TASK gives SiSeO (space group P3$_{1}$) a computed lowest direct bandgap of 4.561 eV.
GGA-PBEsol predicts that Rb2AgBiF6 (space group Fm-3m) has a computed lowest direct bandgap of 3.092 eV.
HSE06+D3(BJ) gives C14H12N2O4 (space group P-1) a computed lowest direct bandgap of 4.059 eV.
HSE06+D3 predicts that Se$_{2}$S (space group P2$_{1}$) (remark: doubtful: it relaxed to a cell whose proportions differ from the given one's by over 8%) has a computed lowest direct bandgap of 2.618 eV and a harmonic average of the effective mass of holes over crystal directions of 1.131 m_0.
GGA-PBEsol gives K$_{2}$H$_{2}$Te (space group C2/c) a computed lowest direct bandgap of 3.309 eV.
HSE06 gives In$_{5}$GaP$_{4}$Sb$_{2}$ (space group Cm) (biaxial ε$_{∥}$ = +0.8%, (001) plane) a computed lowest direct bandgap of 0.459 eV.
HSE06+D3(BJ) predicts that C$_{2}$N$_{2}$Se$_{3}$ (space group Pnma) has a computed lowest direct bandgap of 2.962 eV and a harmonic average of the effective mass of holes over crystal directions of 1.312 m_0.
HSE06+D3 predicts that gamma-InSe (space group R3m) (uniaxial strain ∥ [1$\bar{1}$00]: -2%) has a computed lowest direct bandgap of 1.348 eV, an E(ε) − E(0) of 2.327 meV per atom and an applied uniaxial stress (σ > 0 for tension) of -1.234 GPa. When unstrained InSe (rhombohedral, R3m) is measured, the smallest direct gap is 1.35 eV.
GW (G0W0 from r2SCAN) gives Zn$_{3}$Al$_{2}$Se$_{6}$ (space group R3) a computed lowest direct bandgap of 3.233 eV.
DD-r2SCANH predicts that F6 Li1 Ti1 Tl1 (space group P312) (+3% equibiaxial strain in (0001)) has a computed lowest direct bandgap of 7.473 eV.
HSE06 predicts that Mg$_{2}$Mo$_{3}$O$_{8}$ (space group C2/m) (remark: doubtful) has a computed lowest direct bandgap of 0.557 eV.
HSE06 predicts that Ga$_{4}$SiC$_{4}$ (space group P6$_{3}$mc) has a computed lowest direct bandgap of 2.809 eV.
r²SCAN gives GaAl$_{4}$N$_{2}$P$_{3}$ (space group I$\bar{4}$m2) (uniaxial strain ∥ [001]: +1%) a computed lowest direct bandgap of 0.175 eV.
evGW0@PBEsol gives ZrPt2Se6 (space group C2/m) (+1.2% biaxial strain in the (001) plane) a computed lowest direct bandgap of 1.232 eV.
PBE0 gives AlBN$_{2}$ (space group P3m1) a computed lowest direct bandgap of 7.350 eV.
HSE06+D3(BJ) predicts that C26H20N2O4Se4 (space group C2/c) (on the lattice of C26H20N2O4S4) has a computed lowest direct bandgap of 1.671 eV.